DFT results

* scandium aluminate (001) (space group C2/m), 11.5-Å-thick slab: DFT-PBE E$_{vac}$ − E$_{VBM}$ 6.45 eV